Simulation summary

aluminium nitride (AlN), beryllium-magnesium pair (BeAl–MgAl), charge -1, spin 1/2, about Cs symmetry, nucleus: N with 3 Al at 1.84 to 1.87 Å and 1 Mg at 2.01 Å, 3.38 Å from the atom with the most spin, mean of 2 alike by HSE06 → isotropic ¹⁴N hyperfine coupling a 1.53 MHz, axial ¹⁴N hyperfine coupling b (A∥ = a + 2b) 1.51 MHz, net spin on the atom (in its Voronoi cell) 0.026 electrons, net s spin on the atom (in its PAW sphere) 0.001 electrons, net p spin on the atom (in its PAW sphere) 0.019 electrons
monoclinic HfO2 [P21/c], C on O's site next to a vacancy of O, on the O site with 4 Hf neighbours at a mean 2.20 Å and the O site with 3 Hf neighbours at a mean 2.08 Å, net spin 1 μB at charge +3 and 0 μB at charge +2, in a metastable form at charge +3 by HISS (remark: it has rearranged away from the named sites; one charge is never the lowest (negative U); such values missed their lab check) → relaxation energy (charge +3, from the geometry of charge +2) 1.09 eV, Huang Rhys factor (charge +3, from the geometry of charge +2) 37, effective phonon energy (charge +3, along the +3/+2 configuration coordinate) 24 meV, relaxation energy (charge +2, from the geometry of charge +3) 1.10 eV, Huang Rhys factor (charge +2, from the geometry of charge +3) 36, effective phonon energy (charge +2, along the +3/+2 configuration coordinate) 25 meV
(110) surface of α-PdCl2, reaction Pd(OH)2* → Pd vacancy + Pd(OH)2(g) at a top Pd atom (originally bonded to 4 Cl), 1.55 nm² cell by r2SCAN+rVV10 (remark: not checked against measurements) → desorption energy of the etch product 5.45 eV
Ru(0001), with a quarter layer of O in hcp hollows (2×2), Si atom (bonded to 4 Br, and to O of the surface) of intact adsorbed SiBr4, coverage 0.99 per nm² by PBEsol ΔSCF on r2SCAN+rVV10 geometries (remark: not checked against measurements; at best metastable, as a reacted form is lower) → core-level Si 2p3/2 binding-energy shift (relative to Si bonded to 4 Br in gaseous SiBr4, after adding the adsorbate-free surface's work function) -2.16 eV
indium monoarsenide (InAs), hydrogen dopant on an arsenic site (HAs), neutral, H relaxed off the site, like an interstitial beside a vacancy, 1e20 defects/cm³ by PBEsol (partly with r2SCAN force constants) + T-matrix and Boltzmann transport (remark: the same calculation in r2SCAN missed its lab check; from a small supercell, whose images affect the defect strongly; the host's gap nearly or wholly closes in this functional; rough, as a distortion around the defect is nearly unstable) → mean phonon-defect scattering rate from the mass change alone (0.5 THz) 0.030 ns⁻¹, mean phonon-defect scattering rate from the mass change alone (1 THz) 0.65 ns⁻¹, mean phonon-defect scattering rate from the mass change alone (1.5 THz) 8.9 ns⁻¹, mean phonon-defect scattering rate from the mass change alone (2 THz) 13 ns⁻¹
amorphous oxide of In and Ga in the atomic ratio 2:1, O atom (bonded to 3 In and 1 Ga; 1.71 Å from the defect) at an O vacancy (charge +2; the missing O was bonded to 2 In and 1 Ga; nearest metals In at 2.0 Å, In at 2.1 Å, Ga at 2.4 Å, In at 2.9 Å and Ga at 3.4 Å) by HSE06 on r2SCAN geometries (remark: such values missed their lab check; a learned potential made the glass; includes a lasting rearrangement of the glass; the sign means little, as η is near 1) → quadrupole coupling C_Q of ¹⁷O 1.59 MHz
CH3CH2OH(ads) → CH3CH2O(ads) + H(ads) on Mo(110) at a Cl precoverage of 8.9 nm⁻², 1.12 nm² cell by harmonic transition-state theory on r2SCAN+rVV10//rev-vdW-DF2 (remark: the same calculation in rev-vdW-DF2 missed its lab check on clean surfaces' barriers) → log10 of the forward rate constant in s⁻¹ (200 °C) 5.3, log10 of the forward rate constant in s⁻¹ (300 °C) 6.2, log10 of the forward rate constant in s⁻¹ (400 °C) 6.9, log10 of the reaction probability per collision from the gas (300 °C, if the layer doesn't block it) -6.7
monoclinic zirconium(IV) oxide, iron in an interstitial position (Fe(i)), charge +3, 3 unpaired electrons by HSE06 → distance from Fe to O (the 2 nearest O) 1.81 Å, stretching force constant between Fe and O (the 2 nearest O) 13.1 eV/Å², distance from Fe to O (the 3rd to 4th nearest O) 1.86 Å, stretching force constant between Fe and O (the 3rd to 4th nearest O) 12.5 eV/Å², distance from Fe to Zr (the 2 nearest Zr) 2.59 Å, stretching force constant between Fe and Zr (the 2 nearest Zr) 8.7 eV/Å²
amorphous SiO2 with 4.1 OH per nm², reaction O-H* + O-Mg(OH)* → (O)2Mg* + H2O (condensation; following O-H* + MgCp2 → O-Mg(C5H5)* + CpH and then O-Mg(C5H5)* + H2O → O-Mg(OH)* + CpH; the grafted Mg is bonded to one O and two OH of the surface), 1.45 nm² cell by HSE06-D3(BJ)//r2SCAN+rVV10 (remark: not checked against measurements; one patch of a glass that a learned potential made; the starting surface has a lower form) → reaction energy (to the separated products) 0.92 eV, reaction energy (to the adsorbed products, before desorption) -0.12 eV, desorption energy of the gaseous product 1.05 eV
RuTi [Pm-3m], Ge migration by the vacancy mechanism, on Ti's site, paired with a vacancy of Ti by optB86b-vdW on r2SCAN geometries (remark: the same calculation in r2SCAN missed its lab check; an upper bound) → activation energy of diffusion at a fixed vacancy concentration 2.66 eV
bare zinc-blende ZnS(110), N atom (bonded to 2 C, and to Zn of the surface) of intact adsorbed pyridine, coverage 0.82 per nm² by r2SCAN ΔSCF on r2SCAN+rVV10 geometries (remark: its lab check passed, but had no case like this; less sure, as electrons probably drifted into a level that the hole pulls down) → core-level N 1s binding energy (from the vacuum level of the adsorbate-free surface, calibrated to one measured line) 405.22 eV
hydroxylated (110) face of rutile SnO2 with 4.7 terminal OH and 4.7 bridging OH per nm², reaction O-H* + O-SnCl3* → (O)2SnCl2* + HCl (later ligand exchange; following O-H* + SnCl4 → O-SnCl3* + HCl; the grafted Sn is bonded to one O and one OH of the surface), 1.29 nm² cell by transition-state theory on RPBE//r2SCAN+rVV10 (remark: r2SCAN+rVV10 missed its lab check on barriers; sensitive to the slab's thickness) → log10 of the rate constant of crossing the barrier in s⁻¹ (100 °C) 1.5, log10 of the rate constant of crossing the barrier in s⁻¹ (200 °C) 3.8, log10 of the rate constant of crossing the barrier in s⁻¹ (300 °C) 5.3, log10 of the rate constant of crossing the barrier in s⁻¹ (400 °C) 6.4
a-In–Ga–Zn–O with cation ratio In:Ga:Zn = 1:2:1, O atom (of a hydroxyl; neighbours Ga at 1.88 Å (which has 4 O), Zn at 2.07 Å (4 O); H at 0.969 Å; 0.97 Å from the defect) at interstitial H (charge -1; as a hydroxyl; nearest metals Ga at 2.4 Å, Zn at 2.6 Å, In at 3.0 Å, Ga at 3.1 Å and Ga at 3.5 Å) by r2SCAN ΔSCF (remark: a learned potential made the glass; it may ionize in a larger cell; metals trap two of the electrons, and in HSE06 such forms are almost never as stable as charge +1; without the cell's charged background, about 0.2 eV higher per unit of positive charge) → core-level O 1s binding-energy shift (relative to its element's mean in the defect-free film) 1.83 eV
single Ag adatom at a densely packed step edge of Nb(110) by PBEsol (remark: the same calculation in r2SCAN+rVV10 missed its lab check on metal adatoms) → adsorption energy at the step's foot, from the free atom (negative if bound) -3.526 eV
Ru(CO)5 adsorbed on Al/Ru-terminated RuAl(110) by r2SCAN+rVV10//rev-vdW-DF2 (remark: the same calculation in rev-vdW-DF2 missed its lab check on binding energies; a pose with a barely broken bond is lower; some starts fell apart, so it may be short-lived; the slab's lower magnetic state isn't used) → harmonic free energy of adsorption at 10 Pa (200 °C) -3.40 eV, harmonic free energy of adsorption at 10 Pa (300 °C) -3.09 eV, harmonic free energy of adsorption at 10 Pa (400 °C) -2.79 eV
reaction HI* + O* → OH* + I* on Al/Cu-terminated η2-CuAl(001) (axes b < c < a) by RPBE//rev-vdW-DF2 (remark: not checked against measurements) → reaction energy (each species adsorbed separately) -1.69 eV
zinc-blende GeSi [F-43m], cadmium dopant on a silicon site (CdSi), an ordered alloy, charge 0, spin 1, about C3v symmetry, nucleus: Ge with 3 Si at 2.37 Å and 1 Cd at 2.50 Å, 4.21 Å from the atom with the most spin by r2SCAN on HSE06 geometries (remark: the ground state is unsure; probably depends on the cell's size; rough, as it's sensitive to the k-mesh; the isotropic part lacks core polarization) → isotropic ⁷³Ge hyperfine coupling a 2.71 MHz, axial ⁷³Ge hyperfine coupling b (A∥ = a + 2b) 0.35 MHz
cubic wolfram (W) [Im-3m], Mn impurity on the (110) surface, unreconstructed, with the step along [1-11], on the vicinal (5 4 -1) surface with terraces 11.6 Å wide, one Mn per 8.2 Å of step by r2SCAN+rVV10 on rescaled PBEsol geometries (remark: this method missed its lab check; a single point with large forces left, so relaxing it would change the energy; relaxed with another moment than this method's) → binding energy to the step (from its best terrace site to its best step site, positive if it gathers at steps) 0.50 eV, change in the step energy per length (on moving the Mn from the terrace to the step) -61 meV/Å, log10 of the ratio of its best step site's occupancy to its best terrace site's (dilute Boltzmann estimate at 25 °C) 8.4, log10 of the ratio of its best step site's occupancy to its best terrace site's (dilute Boltzmann estimate at 200 °C) 5.3, log10 of the ratio of its best step site's occupancy to its best terrace site's (dilute Boltzmann estimate at 400 °C) 3.7
cubic MgSe8Zn7 [F-43m], phosphorus dopant on a selenium site (PSe), an ordered alloy, on the 16e site with 3 Zn + 1 Mg neighbours at a mean 2.47 Å by DD-RSH-CAM (remark: a lower state may be missing; this method missed its lab check on levels) → emission width at 300 K (electron capture at charge 0) 0.40 eV
the aqueous conversion of [Ce(C2H3O2)3(H2O)4] (distorted tricapped trigonal prismatic, doublet, ligand bound by 5 carboxyl O) to [Ce(C2H3O2)3(H2O)5] (capped square antiprismatic, doublet, ligand bound by 4 carboxyl O), balanced by liquid water; ligand, in any protonation state: acetate by PBE0-D3(BJ)/SMD//B3LYP-D4 with no outer waters (remark: not checked against measurements) → standard Gibbs energy change at 25 °C 8.8 kJ/mol
gallium mononitride (GaN), cadmium-magnesium pair (CdGa–MgGa), charge -1, spin 1/2, about Cs symmetry, nucleus: Ga with 4 N at 1.91 to 1.95 Å, 1.91 Å from the atom with the most spin, mean of 2 alike by r2SCAN on HSE06 geometries → quadrupole coupling eQVzz/h of ⁶⁹Ga 8.34 MHz, net spin on the atom (in its Voronoi cell) -0.006 electrons
Zr [P63/mmc], C migration by the interstitial mechanism, at the highest saddle for diffusion within the (001) plane, C next to 6 Zr by r²SCAN → vibrational energy ħω of C in the fixed host (lower of two modes across the path) 51 meV, vibrational energy ħω of C in the fixed host (higher of two modes across the path) 74 meV
exchange reaction Mo(CH2CHCH2)4(g) + AlH3(g) → MoH(CH2CHCH2)3(g) + AlH2(CH2CHCH2)(g) by r2SCAN-D4//ωB97X-D3(BJ) (remark: not checked against measurements) → reaction enthalpy at 298 K 1.6 kJ/mol
MgO [Fm-3m], Pd on Mg's site, charge 0, spin 1, about Oh symmetry, nucleus: O with 5 Mg at 2.04 to 2.11 Å and 1 Pd at 2.20 Å, 2.2 Å from the atom with the most spin, mean of 6 alike by HSE06 → isotropic ¹⁷O hyperfine coupling a -30.9 MHz, axial ¹⁷O hyperfine coupling b (A∥ = a + 2b) -9.31 MHz, quadrupole coupling eQVzz/h of ¹⁷O -2.31 MHz, field-gradient asymmetry η 0.00, net spin on the atom (in its Voronoi cell) 0.100 electrons, net s spin on the atom (in its PAW sphere) 0.008 electrons
gas-phase dissociative electron attachment e⁻ + ScCl2(NEt2) → ScCl2 + NEt2⁻ by r2SCAN-D4//ωB97X-D3(BJ) (remark: not checked against measurements) → thermochemical threshold energy at 0 K 3.20 eV
amorphous BN with sp² bonding, reaction B-N + H2S → B-SH + H-N of one molecule with one B-N bond, at one 1.51 Å bond picked as typical, with the attacked B bonded to 3 N, and the leaving N to 3 B at angles of 102° and 125° to the bond by rev-vdW-DF2 on r2SCAN+rVV10 geometries (remark: barely checked against measurements; the glass is a bond-switching model; probably about 0.2 eV too low, to judge by coupled cluster on molecules; the highest of 3 saddles; a higher saddle may lie on the way) → transition-state energy (relative to the free gas and the empty glass) 2.83 eV, activation barrier (from the molecule's lowest state beside the bond) 2.95 eV
hydroxylated wurtzite ZnO(0001) (5.6 bridging OH/nm²), surface Zn atom (bonded to 3 O, and to Cl of the adsorbate; 1.4 Å below the adsorbate-free surface's top heavy atom; Zn-O 1.95 to 1.97 Å, Zn-adsorbate Cl 2.44 Å) beside intact adsorbed HfCl4, coverage 0.92 per nm² by r2SCAN ΔSCF on r2SCAN+rVV10 geometries (remark: its lab check passed, but had no case like this; the slab has an unscreened polarization field; the slab's own field lowers the top's lines by roughly 0.2 eV against the substrate's; a bond of the surface opens) → core-level Zn 2p3/2 binding-energy shift (relative to the substrate's own line) 0.78 eV, initial-state part of the Zn 2p3/2 shift (relative to the substrate's own line) 0.79 eV
gaseous NCl3, name: nitrogen trichloride by G0W0@ωB97X-D3(BJ)//ωB97X-D3(BJ) → binding energy of occupied level 1 (counted from the highest, with levels of like energy grouped) 10.6 eV, binding energy of occupied level 2 (counted from the highest, with levels of like energy grouped) 11.8 eV, binding energy of occupied level 3 (counted from the highest, with levels of like energy grouped) 12.3 eV, binding energy of occupied level 4 (counted from the highest, with levels of like energy grouped) 13.3 eV, binding energy of occupied level 5 (counted from the highest, with levels of like energy grouped) 15.8 eV, binding energy of occupied level 6 (counted from the highest, with levels of like energy grouped) 17.1 eV
clean Ir(111) surface, band of the rock of CH2 bonded to C and Ir (mixed with the rock of CH3 bonded to C; one mode per cell) at the reacting site before the step ZnEt* → Zn* + Et* (earlier: ZnEt2 dissociates at its bond to Et), 1.0 nm² cell by rev-vdW-DF2 (remark: not checked against measurements) → infrared intensity (per cell, field normal to the surface) 0.0 km/mol
WO3 glass, reaction W-O + HBr → W-Br + H-O of one molecule with one W-O bond, at one 1.69 Å bond picked as typical, with the attacked W bonded to 5 O, and the leaving O to 1 W by r2SCAN+rVV10 (remark: this method missed its lab check on reaction energies; a learned potential made the glass; its cells are open ones, with large voids; the search is unsure in glasses with a metal; the attacked bond doesn't fully break) → free energy of reaction (each gas at 1 bar, 25 °C) 0.32 eV, free energy of reaction (each gas at 1 bar, 400 °C) 0.90 eV, free energy of reaction (each gas at 1 bar, 900 °C) 1.65 eV
amorphous oxide of Ga and Zn in the atomic ratio 5:1, O atom (neighbours Ga at 1.82 Å (which has 4 O), Zn at 1.95 Å (4 O), Ga at 2.01 Å (4 O); 2.88 Å from the defect) at an O vacancy (charge 0; the missing O was bonded to 3 Ga; nearest metals Ga at 1.5 Å, Ga at 1.5 Å, Ga at 2.0 Å, Ga at 3.2 Å and Zn at 3.3 Å), 1 eV broadening, energy scale calibrated to ZnO's measured peak by LAK with a full core hole on r2SCAN geometries (remark: such values missed their lab check; a learned potential made the glass) → onset of the O K-edge absorption (where the cross-section reaches 0.25 Mb) 531.69 eV, centroid of the O K-edge absorption (over 528 to 548 eV) 538.19 eV, peak energy of the O K-edge absorption (1st of 2 peaks) 535.1 eV, peak energy of the O K-edge absorption (2nd of 2 peaks) 539.0 eV
a-In–Ga–Zn–O with cation ratio In:Ga:Zn = 2:3:1, Ga atom (bonded to 5 O; 3.92 Å from the defect) at an O vacancy (charge 0; the missing O was bonded to 2 Ga and 1 Zn; nearest metals Ga at 1.6 Å, Ga at 1.7 Å, Zn at 2.7 Å, Ga at 3.4 Å and Zn at 3.5 Å) by r²SCAN (remark: not checked against measurements; a learned potential made the glass; with the core hole its sign may differ) → initial-state Ga 1s binding-energy shift (relative to its element's mean in the defect-free film) -0.48 eV, initial-state Ga 1s binding-energy shift (relative to the same atom without the defect) -0.02 eV